CF3 adsorbed on bare Ir(111), coverage 0.98 per nm², intact / vdW-DF2 / shortest bond from adsorbate C to surface Ir: 2.11 Å